When LuY5Cu6Ge6 (P3m1) (no spin) is calculated with r2SCAN+rVV10, the bulk modulus B is 91 GPa. When BaFeRuGe2 (I-4m2) is calculated with r²SCAN, the bulk modulus B is 67 GPa. We ran PBEsol on Ti4Mn4Al (R-3) and found that its bulk modulus B is 171 GPa. We ran r²SCAN on Ti4GaB6 (Pmmm) and found that its bulk modulus B is 208 GPa.